Calculated properties

At the DFT (r2SCAN) level, Cs2AgF6 (I4/mmm) shows an energy to give off F2 of 1.58 eV per molecule and a mass that the first step gives off as F2 of 3.9 %.